Simulation summary

[DFT (r2SCAN)] TaIrAl (I4mm): states at the Fermi level = 0.56 per eV per atom
[DFT (r2SCAN)] Nb2Ni2Ir (P4/mbm): states at the Fermi level = 0.38 per eV per atom